Simulation summary

Within OFR2, Co2Nb2SiGe [P-4m2] (remark: doubtful) is found to have a hole mass (harmonic mean over directions) of 0.576 m_e.
Within r²SCAN, In4Al4AsP5Sb2 [P1] is found to have a hole mass (harmonic mean over directions) of 0.224 m_e and an energy of mixing from In2Al2P3Sb and In2Al2As3Sb in the Cm structure of 5.073 meV/atom.
Al8Cd2Sb2AsP5Se2 [Pm] was studied in r²SCAN, where its hole mass (harmonic mean over directions) equals 0.331 m_e and its energy of mixing from CdAl4SbAs3Se and CdAl4SbP3Se in the Pm structure equals -0.119 meV/atom.
Ga2Al4AsP5 [P1] was studied in MS2, where its hole mass (harmonic mean over directions) equals 0.395 m_e and its energy of mixing from Ga6AsP5 and Al6AsP5 in the R3 structure equals 1.859 meV/atom.
Within r2SCAN+D3(BJ)-ATM, CuSe2Cl [P21/c] is found to have a hole mass (harmonic mean over directions) of 1.223 m_e.
Within WC, Y2Se3 (yttrium(III) selenide) [C2/c] is found to have a hole mass (harmonic mean over directions) of 0.432 m_e.
Within r²SCAN, Ba3SrN2FBr [Pm] (remark: doubtful) is found to have a hole mass (harmonic mean over directions) of 4.030 m_e.
BaSrZn2O4 [Amm2] was studied in MS1 (remark: doubtful), where its hole mass (harmonic mean over directions) equals 1.342 m_e.
Within SCAN, Cd4HgSeTe4 [P1] is found to have a hole mass (harmonic mean over directions) of 0.122 m_e.
Al2GeO5 [Cmcm] was studied in GGA-PBEsol, where its hole mass (harmonic mean over directions) equals 2.240 m_e, its shear modulus (Hill average) equals 102.9 GPa, its Young's modulus (Hill average) equals 264.2 GPa, its Poisson's ratio (Hill average) equals 0.284 and its longitudinal speed of sound in a polycrystal equals 8.900 km/s.
Cs4Sn2BrCl3I4 [C2/m] was studied in GGA-PBEsol, where its hole mass (harmonic mean over directions) equals 0.206 m_e and its energy of mixing from Cs2SnCl2I2 and Cs2SnBr2I2 in the I4/mmm structure equals 0.895 meV/atom.
Ta2O5 (tantalum pentoxide) [Pbam] was studied in GGA-PBEsol, where its hole mass (harmonic mean over directions) equals 4.911 m_e.
Within r2SCAN+D3(BJ), In2Te5(II) [C2/c] (remark: doubtful: the cells may differ in a second way, such as a distortion that only some of them made, so their differences needn't come from the stated change) is found to have a hole mass (harmonic mean over directions) of 0.696 m_e.
Zn2HgCdTe4 [I-4] was studied in GGA-PBEsol, where its hole mass (harmonic mean over directions) equals 0.106 m_e, its shear modulus (Hill average) equals 18.56 GPa, its Young's modulus (Hill average) equals 49.06 GPa, its highest zone-centre vibration of the computed cell equals 183.3 cm⁻¹, its energy of mixing from HgZnTe2 and CdZnTe2 in the I-42d structure equals 0.589 meV/atom and its Poisson's ratio (Hill average) equals 0.322.
Mg3BN3 [P4/mmm] was studied in BLYP (remark: doubtful), where its hole mass (harmonic mean over directions) equals 1.097 m_e.
Within vdW-DF-C09, AgLi2AsS4 [I-42m] is found to have a hole mass (harmonic mean over directions) of 1.309 m_e.
Within LDA, a 2D form of PtSn4S10 [C2/m] (1L nanosheet) is found to have a hole mass (harmonic mean over directions) of 0.653 m_e.
Within GGA-PBEsol, ZrBi3Na3S8 [R-3m] is found to have a hole mass (harmonic mean over directions) of 0.471 m_e.
Within GGA-PBEsol, Ta2ScLuO8 [P2] (remark: doubtful) is found to have a hole mass (harmonic mean over directions) of 2.065 m_e.
Within AM05, KRbH2I4 [I422] (remark: doubtful) is found to have a hole mass (harmonic mean over directions) of 0.834 m_e.
A 2D form of W2S2SeTe [Cm] (2-layer-thick film) was studied in r²SCAN, where its hole mass (harmonic mean over directions) equals 2.201 m_e.
Within r²SCAN, beta-sodium disulfide is found to have a hole mass (harmonic mean over directions) of 1.041 m_e.
Within r²SCAN, AlGaBaTe4 [P4/nbm] is found to have a hole mass (harmonic mean over directions) of 0.658 m_e.
GaInAgNaTe4 [I-4] was studied in LMBJ (remark: doubtful), where its hole mass (harmonic mean over directions) equals 0.463 m_e.